First-principles data

Formula & Symmetry & Method & Mixing enthalpy with respect to P1 BiSb$_3$Se$_2$Te$_4$ and P1 BiSc$_3$Se$_2$Te$_4$ [meV atom⁻¹] \\
\hline
BiScSb$_2$Se$_2$Te$_4$ & Pm & DFT-PBE & -15.41 \\